one Ta atom on an ideal, vacancy-free InSe ML membrane (freestanding) / r2SCAN+rVV10 (remark: this method missed its lab check; the atom pulls one of the sheet's from its place; a lower state that displaces an atom of the sheet isn't counted) / −ΔE_ads at the most stable site, relative to the free atom: 4.52 eV / most favorable site energy measured from bulk tantalum: 3.78 eV
GaAs [F-43m], As on Ga's site at the intrinsic stacking fault on (111), charge 0, relative to its site in the bulk / PBEsol on rescaled r2SCAN geometries (VASP) (remark: not checked against measurements) / site energy at 0.4 Å from the fault center toward the cation face (hexagonal stacking): -0.177 eV / site energy at 2.9 Å from the fault center toward the anion face (hexagonal stacking): -0.042 eV
amorphous Si3N4 with 4.3×10¹⁴ cm⁻² NH2 and 4.3×10¹⁴ cm⁻² NH, reaction N-[C3H7Cl2Si]* + HfCl4 → N-HfCl3* + [C3H7Cl2Si]Cl at a full inhibitor layer of trichloro(propyl)silane (bound by Si(nPr)Cl3 + H* → SiC3H7Cl2* + HCl; 2.6 per nm²), less one molecule per cell,, surface cell area 1.16 nm² / r2SCAN+rVV10 (remark: not checked against measurements; its edge-sharing tetrahedra may be unusually reactive; one patch of a glass that a learned potential made; the slab has a lower form) / energy change of reaction from isolated reactants to adsorbed products: -0.25 eV / E(separated products) − E(separated reactants): 0.44 eV
m-O2Zr, Ni in an interstitial position / r2SCAN with HSE06 band edges (remark: a lower state may be missing; such peaks were too low in GaN) / free-to-bound emission peak (radiative hole capture, initial q = +1): 1.70 eV
isolated Cl⁰–Te⁰ atom pair, lowest-energy electronic solution found, vs. two non-interacting atoms / scalar-relativistic CCSD(T) (remark: not checked against measurements) / two-body interaction energy at 0.4 Å separation: 2935.3 eV / two-body interaction energy at 0.45 Å separation: 2136.3 eV / two-body interaction energy at 0.5 Å separation: 1602.7 eV / two-body interaction energy at 0.6 Å separation: 952.5 eV / two-body interaction energy at 0.7 Å separation: 569.4 eV / two-body interaction energy at 0.8 Å separation: 354.3 eV
InGaZnO4 in the amorphous state, O atom (bonded to 1 In and 2 Ga; 2.77 Å from the defect) at an O vacancy (charge 0; the missing O was bonded to 3 In and 1 Ga; nearest metals In at 1.7 Å, In at 2.2 Å, Ga at 2.2 Å, In at 2.3 Å and Ga at 3.5 Å) / HSE06 on r2SCAN geometries (remark: such values missed their lab check; a learned potential made the glass; it may ionize in a larger cell; the sign means little, as η is near 1) / ¹⁷O quadrupolar coupling constant C_Q: -4.49 MHz
lead interstitial in amorphous Al2O3, net charge +1, Fermi energy at midgap, cell average over ground-state sites / PBEsol on r2SCAN geometries (remark: not checked against measurements; a learned potential made the glass; the glass settled further in some cells) / incorporation energy with respect to bulk Pb: 2.61 eV / E_sol vs. isolated Pb atom: -0.74 eV
α-GaN, diffusion of interstitial Ar, path: the lowest for long-range travel within one plane, charge 0 / r2SCAN (remark: not checked against measurements) / migration barrier Em: 1.26 eV / pressure derivative of the migration barrier, dE_m/dP: 1.4 Å^3 / biaxial strain sensitivity of the activation energy for migration, (001) plane, tension positive: -234 meV/% / lowest (signed) strain coefficient of the migration energy among orientations, under uniaxial tension along [100]: -85 meV/% / (∂Em/∂ε)_max over orientations, uniaxial stress along [100], tension positive: -68 meV/%
isolated S⁰–Bi⁰ atom pair, pair potential normalized to the Coulomb repulsion of the bare nuclei, lowest electronic state obtained / scalar-relativistic r2SCAN (remark: not checked against measurements; lacks spin-orbit coupling, which matters here) / Coulomb screening function at an internuclear distance of 1 Å: 0.00863 / Coulomb screening function at an internuclear distance of 1.1 Å: 0.00630 / Coulomb screening function at an internuclear distance of 1.2 Å: 0.00461 / Coulomb screening function at an internuclear distance of 1.3 Å: 0.00332 / Coulomb screening function at an internuclear distance of 1.4 Å: 0.00232 / Coulomb screening function at an internuclear distance of 1.5 Å: 0.00156
wurtzite GaN with 12.5% Ca and 12.5% Si on the cation sublattice, zero external stress, single Ga36Ca6Si6N48 SQS cell, lowest-lying free (unconstrained) switching path found, 48-f.u. cell / LDA (remark: not checked against measurements) / polarization switching barrier: 89.3 meV per formula unit
F-terminated β-Ga2O3(010) (11.6 F/nm²), reaction Ga(hfac)* + F* + Hhfac(g) → Ga(hfac)2* + HF(g) at a top Ga atom (originally bonded to 3 F and 2 O), 1.37 nm² supercell / ωB97M-V//r2SCAN+rVV10 (remark: not checked against measurements; a state may be metastable; the surface is metastable, as it has a lower form) / reaction energy ΔE for taking up the ligand: 0.31 eV
gaseous MoO2(NMe2), name: (dimethylamido)dioxomolybdenum / ωB97X-D3(BJ) / center-to-ligand Mo-O separation: 1.690 Å / distance between the molybdenum and nitrogen atoms: 1.917 Å / smallest nitrogen–molybdenum–oxygen angle: 118 deg / widest angle at molybdenum between Mo–N and Mo–O bonds: 119 deg / ∠O–Mo–O: 118 deg
gas-phase reaction [ZnCl(OH)]2 → 2 ZnCl(OH) / r2SCAN-D4//PBE0-D3(BJ) (remark: not checked against measurements) / dissociation enthalpy ΔH at 298 K: 168.2 kJ mol⁻¹
α-cristobalite SiO2(101) surface with 4.9 single silanol groups per nm², Al atom (in C12H31AlN3; bonded to 3 N, and to O of the surface) of reacted Al(NEt2)3 (turned into C12H31AlN3 (with H from the slab, on O)), 0.61 nm⁻² coverage / HSE06 ΔSCF on r2SCAN+rVV10 geometries (remark: its lab check passed, but had no case like this; its calibration, in a metal, may not carry over; other products may be lower) / Al 2p3/2 XPS peak position on a binding-energy scale zeroed at the adsorbate-free surface's vacuum level and calibrated with one measured line: 79.09 eV
clean NiAl(110) slab, C atom (bonded to H, 2 C and Hf; one of 5 alike) of intact adsorbed HfCp(NMe2)3, 1.08 nm⁻² coverage / r2SCAN+rVV10 / carbon–hydrogen bond length: 1.08 Å / bond distance R(C–C): 1.42 Å / carbon–hafnium bond length: 2.51 Å / height h above the top non-H atom of the adsorbate-free slab: 4.8 Å
decomposition of surface-bound N2H4 to 2 surface-bound NH2 fragments on the Ru(10-15) facet / rev-vdW-DF2 / r‡(N–N), breaking bond: 1.81 Å / magnitude of the imaginary vibrational wavenumber at the saddle point, slab kept rigid: 488 cm⁻¹ / net QTAIM charge on the adsorbate in the transition state: -0.05 e / ZPE correction to the forward barrier: -0.10 eV
the reaction HCHO* → CH2* + O* on Ir(211) / harmonic transition-state theory on r2SCAN+rVV10//rev-vdW-DF2 (remark: the same calculation in rev-vdW-DF2 missed its lab check on barriers) / log10 of the forward rate coefficient in s⁻¹ at 200 °C: 2.7 / log10 of the forward rate coefficient in s⁻¹ at 300 °C: 4.6 / log10 of the forward rate coefficient in s⁻¹ at 400 °C: 5.9 / log10 of the backward rate constant in site⁻¹ s⁻¹ at 300 °C and unit coverages: -2.5 / log10 γ at 300 °C, γ = reaction probability per gas-surface collision: 0.0
amorphous In-Ga-Zn oxide (In:Ga:Zn = 4:2:3), O atom (neighbours Ga at 1.96 Å (which has 5 O), Ga at 2.10 Å (5 O), In at 2.22 Å (6 O)), defect-free, quenched sample 1 / r2SCAN (remark: not checked against measurements; a learned potential made the glass) / initial-state O 1s binding energy relative to the average for oxygen in the defect-free film: -0.24 eV
diamond (C), Zn in an interstitial position, neutral charge state / PBEsol (partly with r2SCAN force constants) + T-matrix (remark: not checked against measurements; from a small supercell, whose images affect the defect strongly) / phonon-scattering resonance frequency f_res: 6.9 THz
a-InZnO (In:Zn = 1:3), Zn atom (neighbours O at 1.94, 1.94, 2.00 and 2.14 Å; nearest metal Zn at 2.90 Å; 3.81 Å from the defect) at interstitial H (charge +1; as a hydroxyl; nearest metals Zn at 2.3 Å, Zn at 2.4 Å, Zn at 2.4 Å, Zn at 2.6 Å and Zn at 2.6 Å) / LAK ΔSCF on r2SCAN geometries (remark: not checked against measurements; a learned potential made the glass; without the cell's charged background, about 0.2 eV higher per unit of positive charge) / Zn 2p BE shift vs. mean Zn BE of the defect-free film: 0.36 eV
pristine platinum (111) surface, one impact of a neutral 6.8 eV Xe atom, incident axis tilted 45° from the surface normal, two top-layer Pt atoms 1.61 and 1.20 Å off axis, slab T = 0 K, depth from the top host atom (+ below, − above) / r2SCAN molecular dynamics (remark: one trajectory, not a mean) / kinetic energy of the projectile at t = 1.3 fs: 6.86 eV / kinetic energy of the projectile at t = 24 fs: 6.91 eV / kinetic energy of the projectile at t = 44.4 fs: 6.92 eV / kinetic energy of the projectile at t = 64.8 fs: 6.83 eV / kinetic energy of the projectile at t = 85.6 fs: 6.16 eV / kinetic energy of the projectile at t = 103.6 fs: 4.95 eV
H on O's site in a stack of amorphous SiO2 between Mo(110) electrodes with 1.8 more O per nm², 1.1 Å from the electrode's outer plane at interface 1, at a site bonded to 2 Mo + 1 Si, 8.9×10¹³ per cm² / LAK (remark: one site in one model; the defect moves or rebonds away from this site; includes a wider rearrangement of the stack; only its sign was checked against measurements) / shift of the metal/oxide barrier for electrons (positive toward higher effective work function): 0.16 eV
the reaction 2 Co(iPr-amd)2(g) + 9 Al(CH3)3(g) + 3/2 H2(g) → Co2Al9(s) + 10 CH3CHCH2(g) + 8 HCN(g) + 21 CH4(g), iPr-amd: N,N'-diisopropylacetamidinate / ωB97M-V with measured sublimation enthalpies and rev-vdW-DF2's formation energy of the solid (remark: this method missed its lab check) / enthalpy change of the reaction at 298 K: 2.62 eV
Ge(111):H, reaction H(g) + H* → H2(g) (abstraction by a radical) at a surface Ge atom, 1.25 nm² supercell / HSE06-D3(BJ)//r2SCAN+rVV10 (remark: not checked against measurements) / E(separated products) − E(separated reactants): -1.39 eV / reaction energy excluding product desorption (separated reactants to adsorbed products): -1.44 eV / E_des of the gaseous product: 0.05 eV
gas-phase dissociation FeCpMe(CO)⁻ → FeMe(CO) + Cp⁻ / ωB97M-V//ωB97X-D3(BJ) (remark: not checked against measurements) / dissociation energy at 0 K: 2.17 eV
indium and niobium co-doped ZrO2, monoclinic P21/c polymorph, 6.25% and 6.25% of cation sites respectively, stress-free, Zr28In2Nb2O64 SQS supercell, one configuration / HSE06 / orientationally averaged static dielectric constant, clamped cell: 20.2 / smallest principal static relative permittivity, strain-clamped: 16.6 / intermediate principal static dielectric constant (strain-clamped): 21.2 / largest principal static relative permittivity ε^S: 22.9
Si(100)-2×1 fully covered by Cl-Si-Si-Cl dimers, one impact of a neutral 25 eV Ar atom, incident along the normal, aimed at a point 0.1 Å from the highest Si atom, on a line that passes 0.75 Å from Cl 1.9 Å above the top and 0.10 Å from Si at the top, slab at 0 K, depths below the host's highest atom, negative above it / r2SCAN molecular dynamics (remark: one trajectory, not a mean) / lattice kinetic energy of the slab at time 347.3 fs: 7.30 eV / lattice kinetic energy of the slab at time 431.3 fs: 6.53 eV
a 5-layer stack of MoS2 in AbA CaC BcB CaC AbA stacking, sites lettered from the bottom, anions in capitals / HSE06 on r2SCAN+rVV10 geometries (remark: not checked against measurements) / conduction band minimum at K relative to the top vacuum level: -4.320 eV / layer 1 character of the conduction-band minimum (bottom layer = 1): 0.00 % / layer 2 character of the conduction-band minimum (bottom layer = 1): 0.00 % / layer 3 character of the conduction-band minimum (bottom layer = 1): 100 % / layer 4 character of the conduction-band minimum (bottom layer = 1): 0.00 % / layer 5 character of the conduction-band minimum (bottom layer = 1): 0.00 %
amorphous In-Ga-Zn-O (In:Ga:Zn = 5:1:6), O atom (bonded to 3 In and 1 Zn; 2.99 Å from the defect) at interstitial H (charge +1; as a hydroxyl; nearest metals Zn at 2.5 Å, In at 2.5 Å, Ga at 2.6 Å, Zn at 2.7 Å and Zn at 3.0 Å) / HSE06 on r2SCAN geometries (remark: such values missed their lab check; a learned potential made the glass; includes a lasting rearrangement of the glass) / ¹⁷O quadrupolar coupling constant C_Q: -2.38 MHz
HCl on Si-terminated tetragonal MoSi2(112) with 7.3 preadsorbed Si atoms/nm², supercell area of 1.24 nm² / r2SCAN+rVV10//rev-vdW-DF2 (remark: the same calculation in rev-vdW-DF2 missed its lab check on clean surfaces; the search may have missed a lower arrangement of the layer) / ΔE_ads (negative for stable adsorption): -0.42 eV / ΔΔE_ads vs. clean surface (positive = weaker binding): -0.13 eV
gas-phase reaction W(PH3)⁺ → W + PH3⁺ / ωB97M-V//ωB97X-D3(BJ) (remark: not checked against measurements; includes a large, rough spin-orbit shift; a ground state's spin is unsure) / dissociation energy at 0 K: 4.58 eV
wurtzite AlN, Ge on the Al site, lowest-energy structure taken separately for each charge / DD-r2SCAN (remark: not checked against measurements) / lowest principal value of the defect elastic dipole, q = +1, Fermi energy at the valence-band maximum (expansion positive): -3.3 eV / second-largest principal value of the elastic dipole tensor Pij at q = +1 with the Fermi level at the valence band edge (positive sign for expansion): -3.3 eV / maximum principal elastic dipole, charge +1, EF − E_VBM = 0 (positive for expansion): 7.1 eV